Formula; Symmetry; System; Theory; Smallest-magnitude principal value of the ⁷Li hyperfine tensor [MHz]; ⁷Li principal hyperfine coupling constant of intermediate magnitude [MHz]; ⁷Li principal hyperfine coupling constant of largest magnitude [MHz]
InGaZnO4; P2/m; pair made of a lithium dopant on a zinc site and an interstitial fluorine atom, Ga and Zn ordered in rows, charge -1, spin 1/2, about C1 symmetry, nucleus: Li with 1 F at 1.80 Å and 3 O at 1.96 to 2.00 Å, part of the defect, 2.68 Å from the atom with the most spin; HSE06; 1.66; -1.76; -2.30